r2SCAN+rVV10 + transition-state theory with a kT/h prefactor gives an interfacial Ge dangling bond (Si₂Ge back-bonds) at SiO2 on unstrained Si0.75Ge0.25(001) (1.4 Å into the Si0.75Ge0.25 from interface 1, total charge 0, reaction: Ge• + H2 → Ge-H + H) (remark: one path at one site in one model; the released atom ends up bonded, not free; the same calculation in HSE06 missed its lab check) a log10 of the zero-point-corrected reverse rate per second (at 125 °C) of 4.2 and a log10 of the zero-point-corrected reverse rate per second (at 400 °C) of 8.0.